DFT results

Task: estimate the r2SCAN+rVV10 result for MgI2(0001)/GaAs(111)B.
Answer: work of separation 0.239 J/m², shortest distance across 2.90 Å and interface dipole -0.904 eV